Task: estimate the r2SCAN meta-GGA result for CaCdNb4O12 (space group C2/m) (uniaxial strain ε = -1.5% along [010]) (remark: doubtful).
Answer: harmonic average of the effective mass of holes over crystal directions 1.713 m0

Task: estimate the GGA-PBEsol result for β-cristobalite SiO2 (space group I-42d) ((100)-plane biaxial strain: -2.4%) (remark: doubtful: two programs disagree under PBEsol).
Answer: harmonic average of the effective mass of holes over crystal directions 5.360 m0

Q: What does r2SCAN meta-GGA give for TlC4O2F2 (space group P-1)?
A: The harmonic average of the effective mass of holes over crystal directions is 2.775 m0.

Q: What does r2SCAN meta-GGA give for γ-Si3N4 (uniaxial strain ε = -1.6% along [110]) (remark: doubtful)?
A: The harmonic average of the effective mass of holes over crystal directions is 0.737 m0.

Q: What does r2SCAN meta-GGA give for GaPO4 (space group P6222) (remark: doubtful)?
A: The harmonic average of the effective mass of holes over crystal directions is 3.382 m0.

Q: What does r2SCAN meta-GGA give for Al6GaP4As3 (space group R3m)?
A: The harmonic average of the effective mass of holes over crystal directions is 0.318 m0.

Task: estimate the GGA-PBEsol result for NaScSe2 (space group P3m1) (remark: doubtful).
Answer: harmonic average of the effective mass of holes over crystal directions 0.385 m0

Q: What does optB88-vdW give for LuInCr2O8 (space group P-3m1)?
A: The harmonic average of the effective mass of holes over crystal directions is 1.477 m0.

Task: estimate the HSE06 hybrid DFT result for PbNiC2O6 (space group R-3m) (at 5 GPa).
Answer: harmonic average of the effective mass of holes over crystal directions 1.556 m0 and maximum local spin moment 1.766 Bohr magnetons

Task: estimate the rVV10 result for AsCl5 (space group P21/c) (on the lattice of SbCl5) (remark: doubtful).
Answer: harmonic average of the effective mass of holes over crystal directions 4.918 m0

Task: estimate the GGA-PBEsol result for Pb3CdSnTe5 (space group R3m) (remark: doubtful: the gap is so narrow that the bands may be inverted).
Answer: harmonic average of the effective mass of holes over crystal directions 0.176 m0

Q: What does DFT-LDA give for C2H6Cl5TaTe (space group Cmc21)?
A: The harmonic average of the effective mass of holes over crystal directions is 1.704 m0.

Q: What does r2SCAN meta-GGA give for Cs2Ca2AsSb (space group P4mm) (remark: doubtful)?
A: The harmonic average of the effective mass of holes over crystal directions is 3.335 m0.

Task: estimate the HSE06 hybrid DFT result for Ga4SnSb2Te (space group Fmm2) (Fmm2 ordering).
Answer: harmonic average of the effective mass of holes over crystal directions 0.063 m0

Task: estimate the GLLB-SC result for Si2CN4 (space group Aea2) ((010)-plane biaxial strain: -1.5%) (remark: doubtful).
Answer: harmonic average of the effective mass of holes over crystal directions 2.940 m0

Q: What does MS1 give for BaSrHf2O6 (space group Fm-3m) (remark: doubtful)?
A: The harmonic average of the effective mass of holes over crystal directions is 1.265 m0.